Calculated properties

Al6Te3SeS2, freestanding sheet by GLLB-SC => calculated energy gap 2.81 eV
WS2 (tungsten disulfide), freestanding sheet, +1.6% biaxial strain in its plane by WC => ionisation energy 5.73 eV
Pb5SSeTe3 (I4mm), +1.6% uniaxial strain along [001] by LDA => calculated energy gap 0.31 eV
CdInTeSe (P4/mmm, #123), +4.5% uniaxial strain along [110], other dimensions held by PBE+rVV10L => calculated energy gap 0.00 eV